When Sn substituting for Si paired with Hf substituting for Si in quartz (SiO2) (No. 154) (charge -1, spin 1/2, about C1 symmetry, nucleus: O with 1 Si at 1.59 Å and 1 Sn at 1.99 Å, 1.99 Å from the atom with the most spin) is calculated with DD-PBE0 on HSE06 geometries (remark: a lower, rearranged state exists), the isotropic ¹⁷O hyperfine coupling a is -50.4 MHz, the axial ¹⁷O hyperfine coupling b (A∥ = a + 2b) is -9.35 MHz, the quadrupole coupling eQVzz/h of ¹⁷O is -4.22 MHz and the net spin on the atom (in its Voronoi cell) is 0.057 electrons.
We ran transition-state theory on rev-vdW-DF2 on r2SCAN+rVV10 geometries on one He atom in a-CaMgSi2O6 (remark: not checked against measurements; a learned potential made the glass; uncertain by an order of magnitude or more; a real film may be far more permeable; in some cells what the saddle joins is unconfirmed, or the barrier is only a lower bound for its path) and found that its log10 of the permeability in mol/(m s Pa) (dilute gas, 25 °C, median over 5 cells) is -28.9, its log10 of the permeability in mol/(m s Pa) (dilute gas, 200 °C, median over 5 cells) is -23.2, its log10 of the permeability in mol/(m s Pa) (dilute gas, 400 °C, median over 5 cells) is -20.3 and its log10 of the permeability in mol/(m s Pa) (dilute gas, 900 °C, median over 5 cells) is -17.3.